DFT results

Calculations on SrZrP2O8 (space group #12) with MACE-MPA-0 (machine-learned potential) yield a lowest Γ-point phonon frequency excluding acoustic modes (imaginary reported as negative) of -37.18 cm⁻¹.

With r2SCAN, we obtain for KAgC2 (space group #123) an εs of 5.4.

Calculations on Mg4IrCuGe2 (space group #187) with MACE-MPA-0 (machine-learned potential) yield a V/N of 17.5 A^3/atom.

With LDA, we obtain for BeCu2GeS4 (space group I-42m) a Debye temperature from elastic constants of 421.0 K.